Calculated properties

Pt3SSe3Te2 (P3m1, No. 156) (+1.5% biaxial (0001) strain at constant perpendicular cell length) was studied in PBE+D3(BJ), where its strain energy E_s equals 6.594 meV/atom and its avg. in-plane stress (+ = tension) equals 3.333 GPa.